Computed values

[DD-r²SCANH with spin-orbit coupling] ZnTiN₂ (Pmc2₁, orthorhombic): calculated bandgap energy = 3.17 eV